Calculated properties

According to LDA, NiCu₃Ag₂ (No. 164) (uniaxial strain ε = +2% along [0001]) has a volume of 12.8 Å³/atom.